Simulation summary

gas-phase pre-insertion complex of Al(CH3)2Cl and SiH2 leading to Al(SiH2CH3)(CH3)Cl, singlet spin state by ωB97X-D3(BJ) → r(Al–C) of the scissile bond 1.94 angstrom, MBO of the Al–C bond that breaks in the reaction 1.11, d(Al–Si) for the bond formed by the reaction 2.83 angstrom, Mayer bond order of the Al–Si bond formed in the reaction 0.24, d(Si–C) for the bond formed by the reaction 3.97 angstrom, Mayer bond order of the Si–C bond formed in the reaction 0.00
reactant complex (RC) for the ligand-exchange reaction Al(CH3)2Cl + BH3 → AlH(CH3)Cl + BH2CH3 in the gas phase, singlet spin state by ωB97X-D3(BJ) → r(Al–C) of the scissile bond 1.94 angstrom, MBO of the Al–C bond that breaks in the reaction 1.13, r(B–H) of the scissile bond 1.27 angstrom, MBO of the B–H bond that breaks in the reaction 0.60, d(Al–H) for the bond formed by the reaction 1.78 angstrom, Mayer bond order of the Al–H bond formed in the reaction 0.35
product complex of the gas-phase ligand exchange InCp + Al(CH3)3 → In(CH3) + Al(CH3)2Cp, singlet spin state by ωB97X-D3(BJ) → d(Al–C) for the bond formed by the reaction 2.08 angstrom, Mayer bond order of the Al–C bond formed in the reaction 1.15
gaseous AlMe(NMe2)2, name: bis(dimethylamido)(methyl)aluminium by ωB97X-D3(BJ) → centre-to-ligand Al–C distance 1.952 angstrom, centre-to-ligand Al–N distance 1.782 angstrom, narrowest C–Al–N angle 119 °, maximum C–Al–N valence angle 121 °, nitrogen–aluminum–nitrogen angle 120 °
reactant complex of the gas-phase reaction Al(CH3CH(CH3)O)(CH3)2 + Si(OH)(CH3)(OSiH3)2 → Al(OSi(CH3)(OSiH3)2)(CH3CH(CH3)O)(CH3) + CH4, singlet; second reactant: a molecular model of a silanol beside a methyl; surface modeled: a low-k organosilicate by ωB97X-D3(BJ) → r(Al–C) of the scissile bond 1.97 angstrom, MBO of the Al–C bond that breaks in the reaction 1.12, r(H–O) of the scissile bond 0.96 angstrom, MBO of the H–O bond that breaks in the reaction 0.89, d(Al–O) for the bond formed by the reaction 1.96 angstrom, Mayer bond order of the Al–O bond formed in the reaction 0.51
the transition state of the gas-phase ligand exchange AlH(CH3)2 + BCl3 → AlH(CH3)Cl + BCl2CH3, singlet path by ωB97X-D3(BJ) → d(Al–C) of the breaking bond 2.00 angstrom, Mayer bond index of the breaking Al···C bond 0.89, d(B–Cl) of the breaking bond 1.82 angstrom, Mayer bond index of the breaking B···Cl bond 1.03, r(Al–Cl) for the bond being formed 2.46 angstrom, MBO of the forming Al–Cl bond 0.37
reactant complex of the gas-phase ligand exchange Ni(CH2CHCH2)Cp + Al(CH3)2Cl → NiCpCl + Al(CH2CHCH2)(CH3)2, singlet spin state by ωB97X-D3(BJ) (remark: spin-contaminated) → d(Al–C) for the bond formed by the reaction 3.39 angstrom, Mayer bond order of the Al–C bond formed in the reaction 0.00
transition state of the gas-phase ligand exchange MoH2Cp2 + AlH3 → MoH3Cp + AlH2Cp, singlet pathway, elementary step 1 of 2 by ωB97X-D3(BJ) → d(Al–C) for the bond formed by the reaction 2.21 angstrom, Mayer bond order of the Al–C bond formed in the reaction 0.50
gaseous AlMe2(NEt2)⁺, doublet, cation of: (diethylamido)dimethylaluminium by ωB97X-D3(BJ) → centre-to-ligand Al–C distance 1.925 angstrom, Al–N distance 1.942 angstrom, carbon–aluminum–carbon angle 136 °, θ(C–Al–N) 112 °
gaseous Al(vinyl)Cl2, name: dichloro(vinyl)aluminium by ωB97X-D3(BJ) → centre-to-ligand Al–C distance 1.916 angstrom, centre-to-ligand Al–Cl distance 2.083 angstrom, narrowest C–Al–Cl angle 120 °, maximum C–Al–Cl valence angle 123 °, chlorine–aluminum–chlorine angle 118 °
an intermediate of the gas-phase ligand exchange Ru(EtCp)2 + AlCl3 → Ru(EtCp)Cl + Al(EtCp)Cl2, singlet, with both the old and the new bonds by ωB97X-D3(BJ) → d(Al–C) for the bond formed by the reaction 1.97 angstrom, Mayer bond order of the Al–C bond formed in the reaction 0.87
intermediate of the gas-phase ligand exchange Pt(MeCp)(CH3)3 + AlH3 → PtH(CH3)3 + AlH2(MeCp), singlet spin state, old bonds retained alongside the new by ωB97X-D3(BJ) → d(Al–C) for the bond formed by the reaction 2.18 angstrom, Mayer bond order of the Al–C bond formed in the reaction 1.40
gaseous AlMe2(iPr-amd), iPr-amd: N,N'-diisopropylacetamidinato by PBE0-D3(BJ) → distance from the central Al to the ligand C atom 1.964 angstrom, distance from the central Al to the ligand N atom 1.940 angstrom, q(Al) of the central atom, IAO 1.12 e, net Bader charge on the Al center 2.39 e
reactant complex of the gas-phase ligand exchange CoCp(CO)2 + AlH3 → CoH(CO)2 + AlH2Cp, singlet spin state by ωB97X-D3(BJ) → d(Al–C) for the bond formed by the reaction 3.00 angstrom, Mayer bond order of the Al–C bond formed in the reaction 0.09
reactant complex of the gas-phase ligand exchange NiCp2 + AlH3 → NiHCp + AlH2Cp, triplet spin state by ωB97X-D3(BJ) → d(Al–C) for the bond formed by the reaction 2.80 angstrom, Mayer bond order of the Al–C bond formed in the reaction 0.21
reactant complex of the gas-phase ligand exchange Mo(CH2CHCH2)Cp(CO)2 + AlH3 → MoHCp(CO)2 + AlH2(CH2CHCH2), singlet spin state by ωB97X-D3(BJ) → d(Al–C) for the bond formed by the reaction 3.93 angstrom, Mayer bond order of the Al–C bond formed in the reaction 0.00
the product complex of the gas-phase ligand exchange Ir(MeCp)(cod) + Al(CH3)3 → Ir(CH3)(cod) + Al(MeCp)(CH3)2, singlet; cod: 1,5-cyclooctadiene by ωB97X-D3(BJ) → d(Al–C) for the bond formed by the reaction 2.18 angstrom, Mayer bond order of the Al–C bond formed in the reaction 0.62
gaseous Al(iPr)Cl⁺, singlet, cation of: chloro(isopropyl)aluminium by ωB97X-D3(BJ) → centre-to-ligand Al–C distance 1.944 angstrom, Al–Cl distance 2.015 angstrom, θ(C–Al–Cl) 178 °
transition state of the gas-phase reaction Al(CH3CH(CH3)O)(CH3)2 + Si(OCH3)(OSiH3)3 → Al(CH3CH(CH3)O)(CH3O)(CH3) + Si(CH3)(OSiH3)3, singlet path; second reactant: a molecular model of a methoxy group; surface modeled: silica by ωB97X-D3(BJ) → d(Al–C) of the breaking bond 2.17 angstrom, Mayer bond index of the breaking Al···C bond 0.45, d(Si–O) of the breaking bond 1.82 angstrom, Mayer bond index of the breaking Si···O bond 0.67, r(Al–O) for the bond being formed 1.80 angstrom, MBO of the forming Al–O bond 0.70
reactant complex (RC) for the ligand-exchange reaction Si(CH3)4 + AlCl3 → SiCl(CH3)3 + Al(CH3)Cl2 in the gas phase, singlet spin state by ωB97X-D3(BJ) → d(Al–C) for the bond formed by the reaction 2.31 angstrom, Mayer bond order of the Al–C bond formed in the reaction 0.42
gas-phase reaction Al(CH3CH(CH3)O)(CH3)2 + cyclo[NHSiH2NHSiH2] → Al(NHSiH2NHSiH2CH3)(CH3CH(CH3)O)(CH3), second reactant: a molecular model of a silazane ring of two Si; surface modeled: silicon nitride by ωB97X-D3(BJ) → bond length r(Al–C) (reactant 1, reacting bond) 1.95 angstrom, Al-C Mayer BO (reacting bond, reactant 1) 1.08, first reactant's Hirshfeld charge on aluminum 0.61 e
the transition state of the gas-phase ligand exchange Pt(CH3)2(cod) + AlH3 → PtH(CH3)(cod) + AlH2(CH3), singlet path, step 1 of 2; cod: 1,5-cyclooctadiene by ωB97X-D3(BJ) → d(Al–C) for the bond formed by the reaction 2.33 angstrom, Mayer bond order of the Al–C bond formed in the reaction 0.37
transition state of the gas-phase ligand exchange Ru(EtCp)2 + Al(CH3)3 → Ru(EtCp)(CH3) + Al(EtCp)(CH3)2, singlet pathway, elementary step 1 of 2 by ωB97X-D3(BJ) → d(Al–C) for the bond formed by the reaction 2.34 angstrom, Mayer bond order of the Al–C bond formed in the reaction 0.40
gaseous AlMe3(PMe3) by PBE0-D3(BJ) → distance from the central Al to the ligand C atom 1.984 angstrom, distance from the central Al to the ligand P atom 2.485 angstrom, q(Al) of the central atom, IAO 0.90 e, net Bader charge on the Al center 2.31 e
gas-phase pre-insertion complex of AlH(CH3)2 and SiF2 leading to AlH(SiF2CH3)(CH3), singlet spin state by ωB97X-D3(BJ) → r(Al–C) of the scissile bond 1.94 angstrom, MBO of the Al–C bond that breaks in the reaction 1.11, d(Al–Si) for the bond formed by the reaction 2.75 angstrom, Mayer bond order of the Al–Si bond formed in the reaction 0.23, d(Si–C) for the bond formed by the reaction 3.95 angstrom, Mayer bond order of the Si–C bond formed in the reaction 0.00
ligand-transfer intermediate in the gas-phase reaction Al(C2H5)3 + AlH3 → AlH(C2H5)2 + AlH2(C2H5), singlet spin state, old bonds retained alongside the new by ωB97X-D3(BJ) → r(Al–C) of the scissile bond 2.17 angstrom, MBO of the Al–C bond that breaks in the reaction 0.54, r(Al–H) of the scissile bond 1.71 angstrom, MBO of the Al–H bond that breaks in the reaction 0.49, d(Al–H) for the bond formed by the reaction 1.74 angstrom, Mayer bond order of the Al–H bond formed in the reaction 0.44
gaseous AlMeI⁻, singlet, anion of: iodo(methyl)aluminium by ωB97X-D3(BJ) → Al–C distance 2.031 angstrom, Al–I distance 2.728 angstrom, θ(C–Al–I) 94 °
gaseous AlMe2(SiCl3) by PBE0-D3(BJ) → distance from the central Al to the ligand C atom 1.945 angstrom, distance from the central Al to the ligand Si atom 2.465 angstrom, q(Al) of the central atom, IAO 0.92 e, net Bader charge on the Al center 2.21 e
gaseous AlMe2Ph, name: dimethyl(phenyl)aluminium by ωB97X-D3(BJ) → centre-to-ligand Al–C distance 1.954 angstrom, smallest C–Al–C bond angle 118 °, maximum C-Al-C angle 124 °
intermediate of the gas-phase ligand exchange Ni(CH2CHCH2)Cp + Al(CH3)3 → Ni(CH2CHCH2)(CH3) + Al(CH3)2Cp, singlet spin state, old bonds retained alongside the new by ωB97X-D3(BJ) → d(Al–C) for the bond formed by the reaction 2.14 angstrom, Mayer bond order of the Al–C bond formed in the reaction 0.79
gas-phase reaction Al(CH3CH(CH3)O)(CH3)2 + cyclo[NHSiH2NHSiH2] → Al(cyclo[NSiH2NHSiH2])(CH3CH(CH3)O)(CH3) + CH4, second reactant: a molecular model of a silazane ring of two Si; surface modeled: silicon nitride by ωB97X-D3(BJ) → bond length r(Al–C) (reactant 1, reacting bond) 1.95 angstrom, Al-C Mayer BO (reacting bond, reactant 1) 1.08, first reactant's Hirshfeld charge on aluminum 0.61 e
gaseous Al(iBu)Cl2, name: dichloro(isobutyl)aluminium by ωB97X-D3(BJ) → centre-to-ligand Al–C distance 1.930 angstrom, centre-to-ligand Al–Cl distance 2.090 angstrom, narrowest C–Al–Cl angle 120 °, maximum C–Al–Cl valence angle 123 °, chlorine–aluminum–chlorine angle 116 °